First-principles data

With r2SCAN+D3(BJ), we obtain for a sheet of WMoS2Te2 (Cm) (1 layer) a mean distance to the nearest neighbour of 2.507 Å, a height between the outermost atoms of 3.691 Å, a lattice constant a of 3.345 Å and a lattice constant b of 5.776 Å.
With PET-MAD-S 1.6 (machine-learned potential), we obtain for ordered Sn0.25Si1.25Ge0.5C (Pm, monoclinic) a shear modulus (Hill average) of 68.77 GPa, a Young's modulus (Hill average) of 171.1 GPa, a highest zone-centre vibration of the computed cell of 864.8 cm⁻¹, an energy of mixing from SnSi5Ge6 and SnSi5C6 in the Pm structure of 387.7 meV/atom, a Poisson's ratio (Hill average) of 0.244 and a longitudinal speed of sound in a polycrystal of 6.978 km/s.
Calculations on Cu_Ca in CaPbS2 (R-3m, rhombohedral) (sublattice concentration 1/7) with PBEsol (remark: doubtful: the moment doesn't fit the electron count, so bands are partly filled on this k-mesh) yield a net spin moment of the cell of 0.658 μB and a largest spin moment on one atom of 0.205 μB.
Calculations on B2ScTa (Pmn2_1, orthorhombic) with revPBE (remark: doubtful: it includes the strain energy of another functional's geometry) yield a formation energy of -0.65 eV per atom.
With rev-vdW-DF2, we obtain for an ultrathin sheet of BrGe2P (Pmn2_1, orthorhombic) (2-layer stack) an electron affinity of 4.51 eV.
With PBEsol, we obtain for O_N (site 2 of 2) in CN3Ti4 (R-3m, rhombohedral) (O doping level: 8.33%) a density of states within about 0.4 eV of the Fermi level of 0.359 states/eV per atom.
With PBE, we obtain for the (100) surface plane of F4MgNi (Cmmm, orthorhombic) (13.2 Å thin film) an electron affinity of 6.56 eV.
With PBE, we obtain for the (11-20) surface plane of wurtzite AlP (15.5 Å thin film) a mean distance to the nearest neighbour of 2.358 Å, a distance between the film's outermost nuclei of 13.94 Å and a shortest distance between two atoms of 2.310 Å.
With RPBE, we obtain for a (100) surface slab of Ge2Si2TaW (~8 Å thick, indexed on the ordered crystal's axes, outermost Ge replaced by Pt) a work function of 4.65 eV.
With PET-OMat-S (machine-learned potential), we obtain for ordered Zr0.75Ti0.25GeSi (C222, orthorhombic) a shear modulus (Hill average) of 80.85 GPa, a Young's modulus (Hill average) of 196.8 GPa, a highest zone-centre vibration of the computed cell of 339.8 cm⁻¹, an energy of mixing from TiGeSi and ZrGeSi in the F222 structure of 15.66 meV/atom, a Poisson's ratio (Hill average) of 0.217 and a longitudinal speed of sound in a polycrystal of 6.165 km/s.
With PET-OMat-S (machine-learned potential), we obtain for HfN6Ti5 (C2/m, monoclinic) a volume of 10.0 Å³ per atom.
Calculations on Cl_Br in tetragonal BrGdO (sublattice concentration 1/8) with PBE yield a lattice constant a of 3.893 Å, a lattice constant c of 9.141 Å, a mean distance from the doped site to its 18 nearest neighbours of 3.799 Å and a change in volume per atom of -0.313 %.